DFT results

amorphous oxide with a metal composition of In:Ga:Zn = 2:1:2, O atom (bonded to 3 In and 1 Zn; 2.52 Å from the defect) at interstitial H (charge -1; as H on metal; nearest metals In at 1.8 Å, In at 2.2 Å, Ga at 2.7 Å, Zn at 2.8 Å and Ga at 2.9 Å)
functional: HSE06 on r²SCAN geometries
remark: such values missed their lab check; a learned potential made the glass; usually not the lowest form at this charge; the sign means little, as η is near 1
¹⁷O quadrupole coupling C_Q (eQV_zz/h): 1.74 MHz